| Compound | Case | Theory | Remark | Ionization potential [eV] |
|---|---|---|---|---|
| MoSeTe | two-dimensional structure | GGA-PBEsol | doubtful | 5.55 |